DFT results

Compound, Space group, Theory, abs(m_spin) on Pu (SOC) [μ_B], net spin magnetisation including spin-orbit coupling [μB per formula unit]
PuTlRb2Se4, #10, r2SCAN+rVV10, 4.28, 4.44